DFT results

Nb4GeC2P [P-6m2] was studied in r²SCAN, where its mean atoms-in-molecules (AIM) basin volume for Nb equals 12.5 Å^3, its mean atoms-in-molecules (AIM) basin volume for Ge equals 20.0 Å^3, its mean atoms-in-molecules (AIM) basin volume for C equals 11.8 Å^3 and its mean atoms-in-molecules (AIM) basin volume for P equals 18.5 Å^3.